Computed values

tetragonal NiCo2IrGe4 in P4/mmm by PET-OMat-S (machine-learned potential) => shear modulus (VRH average) 9.75 GPa, Hill-averaged Young's modulus 28.59 GPa, single-crystal elastic constant C11 196.5 GPa, single-crystal elastic constant C12 91.58 GPa, single-crystal elastic constant C13 128.1 GPa, single-crystal elastic constant C33 173.0 GPa
CoAu2AgSn4 in P2/m by GGA-PBEsol => magnetization M 0.05 μB per atom